Computed values

PBEsol gives tetragonal gadolinium platinum germanide (GdPt3Ge) (space group #99) (on the lattice of ScPt3Ge) a vt (polycrystal) of 2.105 km/s and an elastic Debye temperature θD of 268.1 K.